First-principles data

* Pb₄Mn in No. 69: DFT (r2SCAN) (remark: not the ground state) density of states within about 0.4 eV of the Fermi energy 0.580 states/eV per atom, largest local spin magnetic moment μ_spin 3.932 μ_B
* PtNi₂IrSc₂ in No. 15, +1.12% shear strain between [001] and [010]: vdW-DF-C09 density of states within about 0.4 eV of the Fermi energy 0.866 states/eV per atom